Simulation summary

According to rev-vdW-DF2//r2SCAN+rVV10, the reaction H(surface) + HF(g) → F(surface) + H2(g) on partially F-substituted Ge(111):H (one H per top Ge atom, 4.8 H nm⁻² exchanged for F) (1.25 nm² cell) (remark: r2SCAN+rVV10 missed its lab check on metals) has an avg. reaction energy, zero to current coverage of -0.35 eV and a mean ΔE_rxn from 2.4 nm⁻² up to this coverage of -0.29 eV.